* hafnium niobium nitride Hf₃NbN₄ [R-3m], (11-20) surface, 4.7 Å thick layer: HISS D(E) averaged from about 0.2 eV below to about 0.2 eV above EF 0.595 states/eV per atom